DFT results

4H-SiC, Cu_Si defect, 4H polytype, charge +1, spin 1, on the hexagonal site of Si, about C1 symmetry, nucleus: Si with 4 C at 1.86 to 1.89 Å, 1.86 Å from the atom with the most spin | r2SCAN on HSE06 geometries (remark: rough, as it's sensitive to the k-mesh; the isotropic part lacks core polarization) | isotropic ²⁹Si hyperfine coupling a: 8.24 MHz | axial ²⁹Si hyperfine coupling b (A∥ = a + 2b): -0.59 MHz
diamond cubic Si in No. 227, Sn_Si–Feᵢ center, charge +1, spin 3/2, about C2v symmetry, nucleus: Si with 4 Si at 2.34 to 2.36 Å, 4.55 Å from the atom with the most spin, mean of 4 alike | PBEsol on HSE06 geometries (remark: the isotropic part lacks core polarization) | isotropic ²⁹Si hyperfine coupling a: -3.37 MHz | axial ²⁹Si hyperfine coupling b (A∥ = a + 2b): -0.74 MHz
beta-Si₃N₄, N_Si defect, charge +2, spin 1/2, about Cs symmetry, nucleus: Si with 4 N at 1.72 to 1.73 Å, 1.72 Å from the atom with the most spin, the higher in isotropic coupling's size of 2 such | r2SCAN on HSE06 geometries (remark: the isotropic part lacks core polarization) | isotropic ²⁹Si hyperfine coupling a: 32.7 MHz | axial ²⁹Si hyperfine coupling b (A∥ = a + 2b): 0.44 MHz
Si₂N₂O in No. 36, V_Si–Hᵢ center, charge -2, spin 1/2, about C1 symmetry, nucleus: Si with 1 O at 1.63 Å and 3 N at 1.70 to 1.75 Å, 1.7 Å from the atom with the most spin | r2SCAN on HSE06 geometries (remark: the isotropic part lacks core polarization) | isotropic ²⁹Si hyperfine coupling a: 23.2 MHz | axial ²⁹Si hyperfine coupling b (A∥ = a + 2b): -2.52 MHz
α-quartz SiO₂ in No. 154, Al_Si–Ge_Si center, charge 0, spin 1/2, about C1 symmetry, nucleus: Si with 4 O at 1.59 to 1.62 Å, 3.5 Å from the atom with the most spin | HSE (remark: HSE06, which gave the structure, may spread the hole too far; the isotropic part lacks core polarization) | isotropic ²⁹Si hyperfine coupling a: 2.41 MHz | axial ²⁹Si hyperfine coupling b (A∥ = a + 2b): -0.32 MHz
zinc-blende SiGe in F-43m, vacancy of Ge next to a vacancy of Si, an ordered alloy, charge -3, spin 1/2, about C1 symmetry, nucleus: Si with 3 Ge at 2.41 to 2.51 Å, 4.28 Å from the atom with the most spin | DD-PBE0 on HSE06 geometries (remark: sensitive to the k-mesh; rough, as it's sensitive to the k-mesh; the isotropic part lacks core polarization) | isotropic ²⁹Si hyperfine coupling a: -69.8 MHz | axial ²⁹Si hyperfine coupling b (A∥ = a + 2b): -5.82 MHz